Computed values

| Compound | Space group | System | experimental value | Theory | Remark | Result |
|---|---|---|---|---|---|---|
| moganite (silicon dioxide) | C2/c | point defect N_O (site 2 of 3), 8.33% N | undoped SiO2 (hexagonal, P3121): band gap 8.9 eV (direct) | PBEsol | - | calculated maximum gap around the Fermi energy 4.013 eV; calculated energy gap between occupied and unoccupied states 0.614 eV |
| MnFe2 | P-3m1 | - | - | MEAM (force field) | - | atomic volume 12 Å³/atom |
| rutile (titania) | - | point defect Nb_Ti, 1 in 8 | - | PBE | - | energy of substitution 1.3 eV |
| trigonal Si₃GeSn₂ | P3m1 | - | - | r2SCAN+D3(BJ) | doubtful: it includes the strain energy of another functional's geometry | ΔH_f 0.1 eV/atom |
| rock-salt zirconium monocarbide | - | - | bulk modulus 223 GPa (cubic, 293 K, polycrystal average from single-crystal data) | SevenNet-l3i5 (machine-learned potential) | - | bulk elastic modulus 224 GPa |
| trigonal LuF₃ (lutetium trifluoride) | P3̄m1 | (112̄0) face, 5.8 Å film | - | PBE | - | average nearest-neighbour interatomic distance 2.132 Å; vertical distance between the film's topmost and bottommost nuclei 5.012 Å; shortest interatomic distance d_min 2.090 Å |
| D03 Cu₃Al | - | - | - | PBE | - | electronic density of states near the Fermi level (within about 0.4 eV) 0.280 states/eV per atom |
| ε-gallium(II) selenide | - | two-dimensional (2D) nanosheet, 1 layer | - | PBE+D3(BJ) | - | average nearest-neighbour interatomic distance 2.469 Å; thickness between the outermost atoms 4.834 Å; a 3.777 Å |
| monoclinic Hf₃S₅Se | Cm | - | - | SevenNet-0+D3(BJ) (machine-learned potential) | - | bulk elastic modulus 44 GPa |
| monoclinic ordered W₀.₂₅Mo₀.₇₅O₃ | Pm | point defect P_O (site 4 of 12), 2.08% P | - | HSE06@PBE | - | calculated energy gap between occupied and unoccupied states 1.233 eV; M_tot per cell 1 μ_B; largest single-site spin moment (m_max) 0.236 μ_B |
| ferroelectric LiNbO3 | R3c | (11-20) surface, 5.1 Å film | LiNbO3 (R3c): electron affinity 1.5 eV | PBEsol | - | CBM depth below vacuum 2.8 eV |
| cubic Cs₂PbGeCl₆ | Fm3̄m | - | - | PBEsol | - | calculated band gap E_g 1.2 eV |